DFT results

According to HSE06 hybrid DFT, a (111) slab of Ba₂OsH₆ (Fm-3m) (18.4 Å film) has a VBM depth below vacuum of 3.25 eV.
According to HLE16, a nanosheet of Ga₂TeSe (P6₃mc) (2 layers) (remark: doubtful) has a VBM depth below vacuum of 7.09 eV.
At the HSE06 hybrid DFT level, a (110) slab of Mg₂SeTe (P4/mmm) (14.3 Å film) shows a VBM depth below vacuum of 5.61 eV.
At the HLE17 level, a (11-20) slab of Ga₄NP₂As (P3m1) (5.6 Å film) shows a VBM depth below vacuum of 6.51 eV.
At the DFT-LDA level, a (110) slab of magnesium boron nitride (P4/mmm) (10.9 Å film) shows a VBM depth below vacuum of 4.02 eV.
At the optB88-vdW level, a (11-20) slab of La₂Pt₂SbP (P3m1) (6.6 Å film) shows a VBM depth below vacuum of 3.98 eV.
According to LDA+U, a (001) slab of iron(II) niobate (C2/m) (11.9 Å film) has a VBM depth below vacuum of 4.63 eV.
At the DFT (PBEsol) level, a sheet of InSiTe3 shows a VBM depth below vacuum of 5.22 eV.
According to LAK, a (110) slab of gallium niobate (Pnc2) (8.5 Å film) has a VBM depth below vacuum of 8.53 eV.
According to DFT (PBEsol), a (010) slab of KLi₂As (Pmmn) (9.9 Å film) has a VBM depth below vacuum of 2.96 eV.
According to HSEsol, a (100) slab of Mg₂CuInS₄ (I-42m) (5.6 Å film) has a VBM depth below vacuum of 5.57 eV.
At the HLE16 level, a (11-20) slab of RbK₃Na₂As₂ (P3m1) (5.3 Å film) shows a VBM depth below vacuum of 2.34 eV.
According to HISS, a (010) slab of YSbS₃ (P2₁/m) (6.1 Å film) has a VBM depth below vacuum of 6.27 eV.
According to HSE06 hybrid DFT, the (110) surface of NaLi2Sb (Fm-3m) (12.0 Å film) has a VBM depth below vacuum of 4.01 eV.
At the HSE12s level, the (11-20) surface of Pd2TeSe6 (P-31m) (10.1 Å film) shows a VBM depth below vacuum of 5.43 eV.
At the MS2 level, the (11-20) surface of NiAs-type MgSe (P63/mmc) (11.5 Å film) shows a VBM depth below vacuum of 6.06 eV.
According to r2SCAN meta-GGA, a (11-20) slab of CuGeAsS (R3m) (7.6 Å film) has a VBM depth below vacuum of 5.16 eV.
At the r2SCAN+rVV10 level, a (001) slab of Bi₂SSe₂ (Pnma) (5.8 Å film) shows a VBM depth below vacuum of 5.40 eV.
At the MS0 level, a (100) slab of Li₂RaGeSe₄ (I-42m) (3.5 Å film) shows a VBM depth below vacuum of 5.70 eV.
At the r2SCAN meta-GGA level, a (110) slab of SrCa₄S₅ (C2/m) (11.4 Å film) shows a VBM depth below vacuum of 4.73 eV.
According to r2SCAN meta-GGA, a (001) slab of SrMgGe (Pnma) (12.7 Å film) has a VBM depth below vacuum of 2.27 eV.
According to DFT-LDA, a (001) slab of LaAl₃O₆ (C2/c) (10.9 Å film) has a VBM depth below vacuum of 6.22 eV.
At the DFT (PBEsol) level, the (11-20) surface of CaHSBr (P63mc) (4.3 Å film) shows a VBM depth below vacuum of 6.86 eV.
At the TASK level, a (100) slab of Na₂ZnPH (P2₁/m) (17.9 Å film) shows a VBM depth below vacuum of 1.81 eV.
At the HSE06 hybrid DFT level, the (110) surface of MgZnS2 (I-42d) (5.9 Å film) shows a VBM depth below vacuum of 6.78 eV.
At the HSE12 level, a nanosheet of HBiSe₂O₆ (Cmc2₁) (3 layers) (remark: doubtful) shows a VBM depth below vacuum of 6.18 eV.
At the HSE06 hybrid DFT level, a (100) slab of Si₂CSn (Fmm2) (16.5 Å film) shows a VBM depth below vacuum of 5.03 eV.
According to r2SCAN+D4, a (100) slab of Cu₂InAlTe₄ (I-4) (15.2 Å film) has a VBM depth below vacuum of 4.81 eV.
According to v2-sregTM, a (010) slab of Sr₆S₅Se (C2/m) (12.7 Å film) has a VBM depth below vacuum of 4.19 eV.
At the EV93 level, a nanosheet of Hf₃Zr₂S₄Se₆ (Cm) (1 layer) shows a VBM depth below vacuum of 5.48 eV.
At the WC level, a (100) slab of YScIn₂N₄ (I-4m2) (11.8 Å film) shows a VBM depth below vacuum of 3.85 eV.
At the r2SCAN meta-GGA level, a (11-20) slab of SrCuAs (P-6m2) (8.3 Å film) shows a VBM depth below vacuum of 3.34 eV.